First-principles data

| formula | space group | functional | result |
|---|---|---|---|
| CaAu3Al7 | R-3c | r2SCAN | field gradient Vzz (Ca) 0.71 ×10²¹ V/m²; field gradient's asymmetry (Ca) 0.00; quadrupole coupling size (Ca) 0.696 MHz; highest NQR line (Ca) 0.149 MHz |
| Ta4Pt3S16 | C2/m | HSE06 | calculated band gap with spin-orbit coupling 0.00 eV |
| SrAlF6 | Fm-3m | r2SCAN | energy of formation -3.39 eV per atom |
| PdCrBr6 | C2/m | r2SCAN+U+rVV10 | mean electron mass 6.60 electron masses |